Simulation summary

Stillinger-Weber (force field) predicts that rhombohedral Cd5Hg3S7Se [R3m, no. 160] has a B0 of 62 GPa. optB88-vdW predicts that SrMg2CdH8 [P-3m1] has an effective mass of electrons of 0.38 m_0.